HSE06+D3(BJ) gives an Al substitutional on Sn (site 2 of 2) in ZrNbSn2S8 in Pm (1 in 8) (remark: doubtful) a ΔE_sub of -1.61 eV.

r²SCAN+rVV10 gives a Ni substitutional on Nb in L10 NbIr (1 in 16) (remark: doubtful) a ΔE_sub of 0.47 eV.

PET-OMat-S (machine-learned potential) gives an Al substitutional on B in W2FeB2 in P4/mbm (1 in 12) a ΔE_sub of 2.78 eV.

TM gives a Ni substitutional on Pd in HfCoPdIn in F-43m (1 in 8) (remark: doubtful: it includes the strain energy of another functional's geometry) a ΔE_sub of 0.41 eV.

DFT (PBEsol) predicts that a Cl substitutional on F (2-fold site) in NaAgTl2F6 in R3 (1 in 18) has a ΔE_sub of 1.37 eV.

vdW-DF-C09 gives a P substitutional on Si (site 2 of 2) in AuSiAs in P1 (1 in 12) (remark: doubtful: it includes the strain energy of another functional's geometry) a ΔE_sub of 0.22 eV.

BEEF-vdW gives O substituting for H in LiNiH3 in Pm-3m (1 in 24) a ΔE_sub of -1.78 eV.

MACE-MPA-0 (machine-learned potential) gives Pb substituting for Li in LiUO3 in R3c (1 in 8) a ΔE_sub of 3.73 eV.